Computed values

Task: estimate the r2SCAN+rVV10 result for the etch step (*O)SiF3 + HCl(g) + H2O(g) → *OH + H2O(g) + SiClF3(g) (HCl breaking the last Si-O back bond, with H2O as the proton's relay; once the site has reacted with 1 HF) on low-quartz SiO2 (0001) surface covered with geminal silanols at 9.7 OH groups per nm² (computational cell spanning 1.44 nm² in the surface plane).
Answer: length of the newly formed O–H bond in the product 0.97 Å